DFT results

Q: What does harmonic transition-state theory on rev-vdW-DF2 give for HCHO(ad) → CH2(ad) + O(ad) on Cp/Ru(0001) (Cp precoverage 1.9 × 10¹⁴ cm⁻²) (cell cross-section 1.59 nm^2) (remark: this method missed its lab check on clean surfaces' barriers)?
A: The log10 of the rate constant of the forward reaction in s⁻¹ at 200 °C is 3.1, the log10 of the rate constant of the forward reaction in s⁻¹ at 300 °C is 4.9, the log10 of the rate constant of the forward reaction in s⁻¹ at 400 °C is 6.1 and the log10 of the reverse rate coefficient in s⁻¹ per surface site at 300 °C, for unit coverages of the reacting species is -3.7.